| Crystal | Space group | System | Theory | Remark | Result | measured |
|---|---|---|---|---|---|---|
| MnFe$_{3}$ | C2/m, no. 12 | - | MEAM (force field) | - | lowest zone-centre optic mode frequency (negative when imaginary) 103.3 cm-1 | - |
| ZrSn$_{3}$O$_{8}$ | P2, no. 3 | - | DFT-LDA | doubtful: it includes the strain energy of another functional's geometry | ΔH$_{f}$ -2.5 eV/atom | - |
| WMoSe$_{4}$ | P-6m2, no. 187 | +3% isotropic strain within the (0001) plane | PBE+D3(BJ) | - | lowest zone-centre optic mode frequency (negative when imaginary) 26.61 cm-1 | - |
| PtCuAl$_{5}$ | Cm, no. 8 | - | SevenNet-l3i5 (machine-learned potential) | - | bulk modulus K 113 GPa | - |
| Cr$_{2}$WMoN$_{4}$ | P3m1, no. 156 | - | DFT (PBE) | - | mean atomic volume 9 A^3/atom | - |
| Pt$_{2}$Ni$_{2}$GeSi$_{3}$ | Pm, no. 6 | - | DFT (PBE) | - | ΔH$_{f}$ -0.5 eV/atom | - |
| ScTaP2Cl2 | P2/m | - | PBE+D3(BJ) | - | avg. NN distance at the P site (6 neighbors) 2.914 Å | - |
| La3Ga2Al2Cl | Cm | +1.6% uniaxial strain along [010] | MACE-MPA-0 (machine-learned potential) | - | strain energy E$_{s}$ 1.583 meV/atom; σ (uniaxial, tension positive) 1.275 GPa | - |
| Li$_{3}$NbS$_{4}$ | P-43m, no. 215 | - | BLYP | - | bulk modulus K 10 GPa | - |
| In$_{3}$GaS$_{4}$ | I422, no. 97 | - | PET-OMAD-S (machine-learned potential) | - | mean atomic volume 23 A^3/atom | - |
| SnGeSb$_{4}$Te$_{8}$ | Cm, no. 8 | - | DFT-LDA | doubtful: it includes the strain energy of another functional's geometry | ΔH$_{f}$ 0.0 eV/atom | - |
| HfSnNbSe$_{6}$ | P3m1, no. 156 | - | r2SCAN+rVV10 | doubtful: it includes the strain energy of another functional's geometry | ΔH$_{f}$ -0.9 eV/atom | - |
| Cd$_{4}$HgSe$_{5}$ | P3m1, no. 156 | P3m1-ordered, unlike-pair fraction 10% | DFT (r2SCAN) | - | density 5.966 g/cc; average nearest-neighbor distance ⟨d$_{NN}$⟩ 2.662 Å; unit-cell edge length a 4.351 Å; c 35.48 Å | - |
| Ga3AlSb2As2 | P3m1 | - | WC | doubtful: it includes the strain energy of another functional's geometry | ΔH$_{f}$ -0.2 eV/atom | - |
| MgSn2GeO4 | Cm | - | GLLB-SC | - | hole conductivity effective mass (directional harmonic mean) 1.390 m_0 | - |
| BaPbSO$_{6}$ | F-43m, no. 216 | - | DFT (PBE) | - | Poisson's ratio (Hill) 0.359; longitudinal wave velocity of the polycrystalline aggregate 4.652 km/s; S-wave velocity of the polycrystalline material 2.179 km/s; Debye temperature (elastic) 290.9 K | - |
| Ga3AlAs3Sb | Cm | -1.6% uniaxial strain along [001] | DFT (PBEsol) | - | strain energy E$_{s}$ 2.086 meV/atom; σ (uniaxial, tension positive) -1.635 GPa | - |
| Li$_{3}$Mn$_{14}$Ag | Cm, no. 8 | - | DFT (PBE) | - | ΔH$_{f}$ 0.3 eV/atom | - |
| wurtzite CdSe | P6$_{3}$mc, no. 186 | - | GW (G₀W₀@PBEsol) | - | calculated smallest valence-to-conduction band gap at the same k-point 1.292 eV | band gap = 1.74 eV (hexagonal) |
| In$_{2}$AlSb$_{2}$As | P3m1, no. 156 | +2.4% isotropic strain within the (0001) plane | DFT (PBEsol) | - | lowest zone-centre optic mode frequency (negative when imaginary) 32.44 cm-1 | - |
| In$_{3}$GaP$_{4}$ | Pmm2, no. 25 | -1.5% isotropic strain within the (001) plane | PET-MAD-S 1.6 (machine-learned potential) | - | mean atomic volume 24 A^3/atom | - |
| Cu$_{2}$CoPtAl$_{4}$ | Cmmm, no. 65 | -2% isotropic strain within the (100) plane | MACE-MPA-0 (machine-learned potential) | doubtful: it relaxed to a cell whose proportions differ from the given one's by over 8% | mean atomic volume 13 A^3/atom | - |
| InGaAlP3 | P3m1 | on the lattice of InGaAlAs3 | DFT (PBE) | - | isotropic shear modulus μ (Hill approximation) 36.29 GPa; Hill Young's modulus E$_{H}$ 83.02 GPa; second-order elastic constant C$_{11}$ 90.48 GPa; second-order elastic constant C$_{12}$ 15.35 GPa; second-order elastic constant C$_{13}$ 9.62 GPa | - |
| BaPbZrNbO$_{6}$ | P4mm, no. 99 | - | DFT (PBE) | - | mean atomic volume 14 A^3/atom | - |